Calculated properties

free pair of neutral lutetium and mercury atoms, lowest potential curve found, separated-atom asymptote set to zero
functional: scalar-relativistic MP2
remark: not checked against measurements
interaction energy ΔE_int at 1.5 Å: 35.73 eV
interaction energy ΔE_int at 1.6 Å: 24.12 eV
interaction energy ΔE_int at 1.8 Å: 11.04 eV
interaction energy ΔE_int at 2 Å: 4.857 eV
interaction energy ΔE_int at 2.2 Å: 1.936 eV
interaction energy ΔE_int at 2.4 Å: 0.582 eV

free pair of neutral tantalum and mercury atoms, lowest potential curve found, separated-atom asymptote set to zero
functional: scalar-relativistic Hartree-Fock
remark: not checked against measurements; lacks spin-orbit coupling, which matters here
interaction energy ΔE_int at 1.2 Å: 131.7 eV
interaction energy ΔE_int at 1.3 Å: 86.75 eV
interaction energy ΔE_int at 1.4 Å: 58.16 eV
interaction energy ΔE_int at 1.5 Å: 39.61 eV
interaction energy ΔE_int at 1.6 Å: 27.32 eV
interaction energy ΔE_int at 1.8 Å: 13.28 eV